{"formula": "La2CoLiC", "sg": "P4/mmm", "xc": "HSE", "enthalpy of formation [eV per atom]": 0.0}
{"formula": "BaRhCoSnSi", "sg": "Imm2", "xc": "r²SCAN", "enthalpy of formation [eV per atom]": -0.5}
{"formula": "Sc4MnPd2Zn", "sg": "R-3m", "xc": "PET-OMat-S (machine-learned potential)", "enthalpy of formation [eV per atom]": -0.5}
{"formula": "C25H23NS", "sg": "C2", "xc": "rVV10", "enthalpy of formation [eV per atom]": -0.1}
{"formula": "ZrFe2In5", "sg": "I4/mmm", "xc": "r²SCAN", "remark": "doubtful: it includes the strain energy of another functional's geometry", "enthalpy of formation [eV per atom]": 0.0}
{"formula": "Cd3AlGa2Bi3Te3", "sg": "Cm", "case": "Cm ordering, 56% unlike pairs", "xc": "PET-MAD-S 1.6 (machine-learned potential)", "enthalpy of formation [eV per atom]": -0.3}
{"formula": "NbWMoSe6", "sg": "P3m1", "xc": "GGA-PBEsol", "remark": "doubtful: it includes the strain energy of another functional's geometry", "enthalpy of formation [eV per atom]": -0.7}
{"formula": "Hf2ZnC", "sg": "P63/mmc", "xc": "r²SCAN", "enthalpy of formation [eV per atom]": -0.7}
{"formula": "MgAl2HfO6", "sg": "P-3m1", "xc": "rev-vdW-DF2", "enthalpy of formation [eV per atom]": -3.2}
{"formula": "CoNiGa2", "sg": "P4mm", "xc": "MACE-MPA-0 (machine-learned potential)", "enthalpy of formation [eV per atom]": -0.3}
{"formula": "Hf4Si2AsS", "sg": "P-6m2", "xc": "MACE-MPA-0 (machine-learned potential)", "enthalpy of formation [eV per atom]": -0.9}
{"formula": "SnSiSSe3", "sg": "P21/m", "xc": "r²SCAN", "remark": "doubtful: it includes the strain energy of another functional's geometry", "enthalpy of formation [eV per atom]": -0.4}
{"formula": "Hf9Ni11", "sg": "I4/m", "xc": "HSE", "remark": "doubtful: it includes the strain energy of another functional's geometry", "enthalpy of formation [eV per atom]": -0.4}
{"formula": "Si3TeO8", "sg": "C2", "xc": "GGA-PBEsol", "enthalpy of formation [eV per atom]": -2.4}
{"formula": "C6H3I2NSe3", "sg": "P-1", "xc": "r2SCAN+D3(BJ)", "enthalpy of formation [eV per atom]": 0.2}
{"formula": "V3Mn4Ga", "sg": "R-3m", "xc": "r²SCAN", "remark": "doubtful", "enthalpy of formation [eV per atom]": -0.3}
{"formula": "Co3Sn2", "sg": "P4/mmm", "xc": "r²SCAN", "enthalpy of formation [eV per atom]": 0.2, "expt.": "Co3Sn2 (NiAs type, P63/mmc): formation enthalpy -56.4 kJ/mol (298 K)"}
{"formula": "PbSn5Te6", "sg": "C2/m", "xc": "r2SCAN+rVV10", "remark": "doubtful: it includes the strain energy of another functional's geometry", "enthalpy of formation [eV per atom]": -0.3}
{"formula": "Mg3PtAg2", "sg": "P4/mmm", "xc": "GGA-PBEsol", "enthalpy of formation [eV per atom]": -0.4}
{"formula": "CdHg7S6Se2", "sg": "P3m1", "xc": "GGA-PBEsol", "enthalpy of formation [eV per atom]": -0.2}
{"formula": "CsBaAs", "sg": "P-62m", "xc": "DFT-LDA", "remark": "doubtful: it includes the strain energy of another functional's geometry", "enthalpy of formation [eV per atom]": -0.6}
{"formula": "MnNi2Al5", "sg": "I4/mmm", "xc": "SCAN", "enthalpy of formation [eV per atom]": -0.5}
{"formula": "Ti3Ta3C4", "sg": "P3m1", "xc": "HSE", "enthalpy of formation [eV per atom]": -0.7}
{"formula": "InAl5NAs5", "sg": "Pmm2", "xc": "DFT-LDA", "remark": "doubtful: it includes the strain energy of another functional's geometry", "enthalpy of formation [eV per atom]": -0.4}
{"formula": "Ti3VC2P2", "sg": "P-3m1", "xc": "DFT-LDA", "remark": "doubtful: it includes the strain energy of another functional's geometry", "enthalpy of formation [eV per atom]": -1.0}
{"formula": "NiCu6Al7", "sg": "P2/m", "xc": "DFT-LDA", "remark": "doubtful: it includes the strain energy of another functional's geometry", "enthalpy of formation [eV per atom]": -0.3}
{"formula": "V5B6", "sg": "Cmmm", "xc": "r²SCAN", "enthalpy of formation [eV per atom]": -0.9}
{"formula": "Cr5Fe3", "sg": "Cmmm", "xc": "GGA-PBEsol", "enthalpy of formation [eV per atom]": 0.1}
{"formula": "W2Mo2Se3Te5", "sg": "P3m1", "xc": "optB88-vdW", "remark": "doubtful: it includes the strain energy of another functional's geometry", "enthalpy of formation [eV per atom]": -0.2}
{"formula": "Pd6BiTe2", "sg": "I4mm", "xc": "r2SCAN+rVV10+SOC", "enthalpy of formation [eV per atom]": -0.3}
{"formula": "Ta12FeOs3", "sg": "I4/mmm", "xc": "BEEF-vdW", "remark": "doubtful: it includes the strain energy of another functional's geometry", "enthalpy of formation [eV per atom]": -0.2}
{"formula": "C28H14Cl2N4", "sg": "P-1", "xc": "PET-MAD-S 1.6+D3(BJ) (machine-learned potential)", "remark": "doubtful: it relaxed to a cell whose proportions differ from the given one's by over 8%", "enthalpy of formation [eV per atom]": 0.0}